Computed values

With r²SCAN, we obtain for PbPd2O3 (Cmmm, No. 65) (P = 8 GPa) a d_max from Pb to its first coordination shell of 2.636 Å and a relative volume change of -8.802 %. Calculations on SnPb2S3 (Immm, No. 71) (+3% biaxial strain parallel to (001)) with PBEsol yield a d_max from Pb to its first coordination shell of 3.013 Å and a relative change in the (001) interplanar spacing of -2.197 %. With PBEsol, we obtain for PdZnPb8 (C222, No. 21) a d_max from Pb to its first coordination shell of 2.983 Å. With rev-vdW-DF2, we obtain for SnPbO2 (Cmc21, No. 36) (+4.5% biaxial strain parallel to (001)) a d_max from Pb to its first coordination shell of 2.607 Å and a relative change in the (001) interplanar spacing of -3.871 %. Calculations on Pb2SnS2Se (Imm2, No. 44) with PBEsol yield a d_max from Pb to its first coordination shell of 3.053 Å. Calculations on PbAl2ZrO6 (Imm2) (-3% biaxial strain in the (010) plane) with PBEsol yield a d_max from Pb to its first coordination shell of 2.492 Å and a relative change in the (010) interplanar spacing of 3.391 %. With r2SCAN+rVV10, we obtain for PbCdS2 (Cm) (at 1 GPa) a d_max from Pb to its first coordination shell of 2.894 Å and a relative volume change of -2.283 %. Calculations on PbBr2 (Cmce, No. 64) (+0.5% biaxial strain parallel to (001)) with rev-vdW-DF2 yield a d_max from Pb to its first coordination shell of 3.063 Å. With PBE, we obtain for BaPbSn2O6 (Amm2, No. 38) (-0.8% biaxial strain parallel to (001)) a d_max from Pb to its first coordination shell of 2.444 Å and a relative change in the (001) interplanar spacing of 0.517 %. With PBEsol, we obtain for ordered PbZr0.5Ti0.5O3 (Pmm2, No. 25) a d_max from Pb to its first coordination shell of 2.905 Å. Calculations on Pb2ZrGeO6 (Amm2, No. 38) (-2.4% biaxial strain parallel to (100)) with PBEsol yield a d_max from Pb to its first coordination shell of 2.678 Å and a relative change in the (100) interplanar spacing of 1.883 %. With PBE, we obtain for Mo6PbSe4S4 (P-1) a d_max from Pb to its first coordination shell of 3.299 Å.